Calculated properties

Crystal, System, Functional, Remark, Intrinsic E_c from the steepest slope of the path (forward) [MV/cm], "E_c,int from the path's maximum slope, backward direction [MV/cm]"
"Al/Ta co-substituted Pca2₁ ZrO₂ (Al on 6.25% of cation sites, Ta on 6.25% of cation sites)", "zero external stress, single Zr₂₈Al₂Ta₂O₆₄ SQS cell, concerted ferroelectric switching by O migration across the cation layers via Pbcm", r²SCAN, the same calculation in r2SCAN+rVV10 missed its lab check; real films switch at far lower fields, 14.8, 16.1
"Zn and Si co-doped wurtzite AlN (8.33% and 8.33% of cation sites, respectively)", "ε = -3% (biaxial), (0001) film, Al₄₀Zn₄Si₄N₄₈ SQS supercell, collective wurtzite-to-wurtzite inversion via the layered-hexagonal geometry", LDA, the same calculation in r2SCAN+rVV10 missed its lab check; real films switch at far lower fields, 53.4, 54.3
"w-Al₀.₆₇Sc₀.₃₃N:(Mg,O) with Mg substituting 2.08% of cations and O substituting 2.08% of anions", "zero stress, single Al₃₁Sc₁₆MgN₄₇O SQS, homogeneous polarization switching via the nonpolar h-BN-like phase", r²SCAN, the same calculation in r2SCAN+rVV10 missed its lab check; real films switch at far lower fields, 12.9, 12.7
polar orthorhombic (Pca21) Hf₀.₅Zr₀.₅O₂ with Mg on 3.12% of the cation sites and compensating vacancies on 1.56% of the O sites, "(111)-oriented film at -2% epitaxial strain, biaxial, one Zr₁₆Hf₁₅MgO₆₃ special quasirandom structure, uniform switching through the t-phase", LDA, the same calculation in r2SCAN+rVV10 missed its lab check; the tetragonal structure is distorted; real films switch at far lower fields, 11.6, 8.6
polar orthorhombic (Pca21) ZrO₂ with Mg on 3.12% of the cation sites and compensating vacancies on 1.56% of the O sites, "(001) film with ε_xx = ε_yy = -2% in the film plane, one Zr₃₁MgO₆₃ SQS supercell, homogeneous reversal, former spacer layers carrying the polarization afterwards and former polar layers acting as spacers", GGA-PBEsol, the same calculation in r2SCAN+rVV10 missed its lab check; real films switch at far lower fields, 8.4, 6.6
polar orthorhombic (Pca21) Hf₀.₅Zr₀.₅O₂ with Ti on 6.25% of the cation sites, "film orientation (001), biaxial strain -3%, one Hf₁₅Zr₁₅Ti₂O₆₄ SQS, switching path: uniform, via Pbcm, oxygen through the cation planes", GGA-PBEsol, the same calculation in r2SCAN+rVV10 missed its lab check; real films switch at far lower fields, 16.0, 15.8
wurtzite GaN with Sc on 33.3% of the cation sites, "(0001) film at +2% biaxial strain, one quasi-random Ga32Sc16N48 cell, uniform polarization reversal through the layered hexagonal structure", LDA, the same calculation in r2SCAN+rVV10 missed its lab check; real films switch at far lower fields, 18.2, 18.2
wurtzite Al0.67Sc0.33N with La on 16.7% of the cation sites, "(0001) film at -1% biaxial strain, one quasi-random Al24Sc16La8N48 cell, uniform polarization reversal through the layered hexagonal structure", r2SCAN+rVV10, this method missed its lab check; real films switch at far lower fields, 29.2, 27.4
lanthanum- and gallium-doped Pca2_1 ZrO₂ with the two dopants on 3.12% and 3.12% of the cation sites respectively and 1.56% of the O sites vacant for charge compensation, "0 GPa, one Zr₃₀LaGaO₆₃ quasirandom supercell, spatially uniform +P to −P switching, tetragonal pathway", r²SCAN, the same calculation in r2SCAN+rVV10 missed its lab check; real films switch at far lower fields, 7.4, 5.2
"Mg and Ti co-doped wurtzite AlN (12.5% and 12.5% of cation sites, respectively)", "zero stress, single Al₃₆Mg₆Ti₆N₄₈ SQS, homogeneous polarization switching via the nonpolar h-BN-like phase", GGA-PBEsol, the same calculation in r2SCAN+rVV10 missed its lab check; real films switch at far lower fields, 13.9, 14.1
wurtzite Ga₀.₇₅Sc₀.₂₅N alloyed with La at 16.7% of the cation sites, "zero stress, single Ga₂₈Sc₁₂La₈N₄₈ SQS, homogeneous polarization switching via the nonpolar h-BN-like phase", LDA, the same calculation in r2SCAN+rVV10 missed its lab check; real films switch at far lower fields, 18.4, 21.0
"Gd,F-codoped polar orthorhombic ZrO₂ (Pca2₁) with Gd on 6.25% of cation sites and F on 3.12% of anion sites", "zero external stress, single Zr₃₀Gd₂O₆₂F₂ SQS cell, concerted ferroelectric switching by O migration across the cation layers via Pbcm", r2SCAN+rVV10, this method missed its lab check; real films switch at far lower fields, 14.2, 13.7
polar orthorhombic (Pca21) ZrO2 with Sc on 18.8% of the cation sites and compensating vacancies on 4.69% of the O sites, "stress-free, one quasi-random Zr26Sc6O61 cell, uniform polarization reversal through the tetragonal structure", r²SCAN, the same calculation in r2SCAN+rVV10 missed its lab check; a more distorted form of the stress-free polar phase is lower; real films switch at far lower fields, 4.1, 2.9
HfO₂ in the polar orthorhombic Pca2_1 phase, "film orientation (011), biaxial strain -3%, switching mode uniform, path with polar and spacer layers exchanged", r2SCAN+rVV10, this method missed its lab check; real films switch at far lower fields, 17.5, 17.3
polar orthorhombic (Pca21) ZrO₂ with Al on 6.25% of the cation sites and compensating vacancies on 1.56% of the O sites, "film orientation (001), biaxial strain -3%, one Zr₃₀Al₂O₆₃ SQS, switching path: uniform, via Pbcm, oxygen through the cation planes", r²SCAN, the same calculation in r2SCAN+rVV10 missed its lab check; real films switch at far lower fields, 15.3, 11.2
polar orthorhombic (Pca21) Hf₀.₅Zr₀.₅O₂ with Cr on 6.25% of the cation sites and compensating vacancies on 1.56% of the O sites, "zero external stress, single Hf₁₅Zr₁₅Cr₂O₆₃ SQS cell, concerted ferroelectric switching by O migration across the cation layers via Pbcm", r2SCAN+rVV10, this method missed its lab check; real films switch at far lower fields, 19.0, 16.9
wurtzite-type Zn₀.₆₇Mg₀.₃₃O containing Ti at 2.08% of cation sites and charge-balancing cation vacancies at 2.08% of cation sites, "zero stress, single Zn₃₀Mg₁₆TiO₄₈ SQS, homogeneous polarization switching via the nonpolar h-BN-like phase", r²SCAN, the same calculation in r2SCAN+rVV10 missed its lab check; real films switch at far lower fields, 10.2, 6.2
polar orthorhombic (Pca21) ZrO₂ with Ca on 3.12% of the cation sites and compensating vacancies on 1.56% of the O sites, "film orientation (111), biaxial strain -1%, one Zr₃₁CaO₆₃ SQS, switching path: uniform, via Pbcm, oxygen through the cation planes", GGA-PBEsol, the same calculation in r2SCAN+rVV10 missed its lab check; real films switch at far lower fields, 15.3, 15.2
polar orthorhombic (Pca21) ZrO2 with Sr on 3.12% of the cation sites and compensating vacancies on 1.56% of the O sites, "(111) film at +1% biaxial strain, one quasi-random Zr31SrO63 cell, uniform polarization reversal through the tetragonal structure", r2SCAN+rVV10, this method missed its lab check; real films switch at far lower fields, 7.7, 4.1
"La,F-codoped polar orthorhombic ZrO₂ (Pca2₁) with La on 3.12% of cation sites and F on 1.56% of anion sites", "fully relaxed at zero stress, one Zr₃₁LaO₆₃F special quasirandom structure, uniform switching path that exchanges the polar and spacer layers", LDA, the same calculation in r2SCAN+rVV10 missed its lab check; real films switch at far lower fields, 9.5, 8.4
wurtzite AlN with In on 8.33% of the cation sites, "(0001) film at +1% biaxial strain, one quasi-random Al44In4N48 cell, uniform polarization reversal through the layered hexagonal structure", r²SCAN, the same calculation in r2SCAN+rVV10 missed its lab check; real films switch at far lower fields, 35.7, 35.6
polar o-phase of Hf₀.₅Zr₀.₅O₂ (space group Pca2_1) doped with W at 6.25% of cation sites and charge-balanced by vacancies on 3.12% of cation sites, "0 GPa, one Zr₁₅Hf₁₄W₂O₆₄ quasirandom supercell, spatially uniform +P to −P switching, tetragonal pathway", GGA-PBEsol, the same calculation in r2SCAN+rVV10 missed its lab check; the tetragonal structure is distorted; real films switch at far lower fields, 12.3, 10.9
"Gd,F-codoped polar orthorhombic Hf₀.₅Zr₀.₅O₂ (Pca2₁) with Gd on 6.25% of cation sites and F on 3.12% of anion sites", "fully relaxed at zero stress, one Hf₁₅Zr₁₅Gd₂O₆₂F₂ special quasirandom structure, uniform switching path that exchanges the polar and spacer layers", LDA, the same calculation in r2SCAN+rVV10 missed its lab check; real films switch at far lower fields, 12.2, 8.1
wurtzite GaN, "(0001) film at +3% biaxial strain, uniform polarization reversal through the layered hexagonal structure", r²SCAN, the same calculation in r2SCAN+rVV10 missed its lab check; real films switch at far lower fields, 35.3, 35.4